First-principles data

1. an O dangling bond (backed by two Hf) near the interface of amorphous HfO2 on monolayer MoS2, 1.4 Å into the amorphous HfO2 from interface 2: TASK (remark: one site in one model; the same calculation in HSE06 missed its lab check) trap energy above the valence band of 1L MoS2, 0/-1 transition 0.03 eV
2. an O vacancy near the interface of amorphous SiO2 on monolayer MoS2, 4.1 Å into the amorphous SiO2 from interface 1, at a site bonded to 2 Si: HSE06+D3(BJ) (remark: one site in one model; a metastable level; includes a wider rearrangement of the stack; this method missed its lab check) trap energy above the valence band of 1L MoS2, +2/+1 transition 0.97 eV, trap depth ε(+2/+1) below the monolayer MoS2 CBM 1.15 eV, (+2/+1) charge transition level above the VBM of amorphous SiO2 3.69 eV, CTL (+2/+1) depth below the a-SiO2 CBM 3.78 eV
3. interstitial O near the interface of amorphous Al2O3 on monolayer MoS2, 2.1 Å into the amorphous Al2O3 from interface 1, bonded to 1 Al + 1 O at charge +2, bonded to 2 Al + 1 H at charge -2: TASK (remark: one site in one model; a metastable level in HSE06; the glass itself may hold the carrier; the defect moves or rebonds away from this site; the same calculation in HSE06 missed its lab check) trap energy above the valence band of 1L MoS2, -1/-2 transition 0.37 eV